Calculated properties

r2SCAN with HSE06's shift gives melt-quenched amorphous ITO (In:Sn = 64:36) (remark: a learned potential made the glass) an index of refraction at 633 nm of 2.121.
r2SCAN with HSE06's shift gives melt-quenched amorphous indium gallium tin zinc oxide (In0.42Ga0.28Sn0.19Zn0.11O1.54) (remark: a learned potential made the glass) an index of refraction at 633 nm of 2.060.
r2SCAN with HSE06's shift predicts that amorphous Sn74Ga26 oxide (remark: a learned potential made the glass) has an index of refraction at 633 nm of 2.046.
r2SCAN with HSE06's shift gives melt-quenched amorphous tin zinc germanium oxide (Sn0.39Zn0.31Ge0.3O1.69) (remark: a learned potential made the glass) an index of refraction at 633 nm of 1.967.
r2SCAN with HSE06's shift gives melt-quenched amorphous IZO (In:Zn = 62:38) (remark: a learned potential made the glass) an index of refraction at 633 nm of 2.139.
r2SCAN with HSE06's shift predicts that melt-quenched amorphous IGZO (Zn:Ga:In = 64:31:5) (remark: a learned potential made the glass) has an index of refraction at 633 nm of 2.005.
r2SCAN with HSE06's shift predicts that melt-quenched amorphous gallium indium zinc tin oxide (Ga0.44In0.28Zn0.17Sn0.11O1.47) (remark: a learned potential made the glass) has an index of refraction at 633 nm of 2.014.
r2SCAN with HSE06's shift predicts that melt-quenched amorphous magnesium tin indium silicon oxide (Mg0.3Sn0.28In0.23Si0.19O1.585) (remark: a learned potential made the glass) has an index of refraction at 633 nm of 1.873.
r2SCAN with HSE06's shift predicts that amorphous Si57C37H6 at 2.329 g/cm³ (remark: a learned potential made the glass; this method failed a lab check: refractive index) has an index of refraction at 633 nm of 3.101.
r2SCAN with HSE06's shift predicts that amorphous Si61H39 at 1.882 g/cm³ (remark: a learned potential made the glass; this method failed a lab check: refractive index) has an index of refraction at 633 nm of 3.299.
r2SCAN with HSE06's shift gives amorphous Zn80Al11In9 oxide (remark: a learned potential made the glass) an index of refraction at 633 nm of 2.013.
r2SCAN with HSE06's shift gives melt-quenched amorphous IGTO (In:Sn:Ga = 51:32:17) (remark: a learned potential made the glass) an index of refraction at 633 nm of 2.071.
r2SCAN with HSE06's shift predicts that amorphous In62Zn29Ge9 oxide (remark: a learned potential made the glass) has an index of refraction at 633 nm of 2.101.
r2SCAN with HSE06's shift gives melt-quenched amorphous zinc germanium tin oxide (Zn0.5Ge0.26Sn0.24O1.5) (remark: a learned potential made the glass) an index of refraction at 633 nm of 1.946.
r2SCAN with HSE06's shift predicts that melt-quenched amorphous zinc gallium germanium silicon oxide (Zn0.61Ga0.23Ge0.08Si0.08O1.275) (remark: a learned potential made the glass) has an index of refraction at 633 nm of 1.893.
r2SCAN with HSE06's shift gives melt-quenched amorphous SiC0.167N0.115 (2.483 g/cc) (remark: a learned potential made the glass; this method failed a lab check: refractive index) an index of refraction at 633 nm of 3.764.